First-principles data

Crystal, Space group, Case, Method, Remark, WF [eV]
YMoSe3, P3m1, "sheet, 1 layer", PBE+rVV10L, doubtful, 5.92